Simulation summary

monoclinic Be5NbO6 (C2/m)
functional: HISS
remark: doubtful: a missing or small moment may come from starting with too little spin, or none
calculated band gap: 0.00 eV

tetragonal AgAlCu2S4 (I-42m)
functional: hybrid DFT (HSE06)
remark: doubtful: it includes the strain energy of another functional's geometry
formation energy: -0.44 eV/atom

tetragonal CGe2Si5 (I-42m), +1.5% shear strain between [110] and [001]
functional: DFT (r2SCAN)
remark: without LO-TO splitting
highest zone-center phonon: 671 cm-1

Al4PAs2Sb (I-42m)
functional: SCAN
remark: doubtful: it includes the strain energy of another functional's geometry
formation energy: -0.52 eV/atom

tetragonal lithium strontium orthosilicate (I-42m)
functional: DFT (PBEsol)
volume: 11.0 Å³/atom

orthorhombic FeMn2Si3 (Cmmm)
functional: DFT (r2SCAN)
magnetic moment: 0.91 μB/atom

tetragonal MgZnZr (P4/nmm)
functional: DFT (PBEsol)
lowest optical phonon at the zone centre (negative if imaginary): 70.22 cm⁻¹

monoclinic As2Bi6La3Sb (C2/m), +0.5% biaxial strain in the (010) plane
functional: DFT (PBEsol)
lowest optical phonon at the zone centre (negative if imaginary): 25.55 cm⁻¹

cubic CaIr2La (Fm-3m)
functional: hybrid DFT (HSE06)
density of states within about 0.2 eV of the Fermi level: 0.402 states/eV per atom
mean Fermi velocity: 8.503 10⁵ m/s

WNiB (Cmcm)
functional: DFT (r2SCAN)
density: 13.49 g/cm³
mean distance to the nearest neighbour: 2.097 Å
lattice constant a: 3.164 Å
lattice constant b: 12.95 Å
lattice constant c: 3.045 Å
mean distance from the W site to its 11 nearest neighbours: 2.455 Å

tetragonal GaInNi2 (P4/mmm)
functional: SevenNet-l3i5 (machine-learned potential)
volume: 14.0 Å³/atom

NbAlCo4 (F-43m)
functional: r2SCAN+rVV10
density of states within about 0.2 eV of the Fermi level: 1.164 states/eV per atom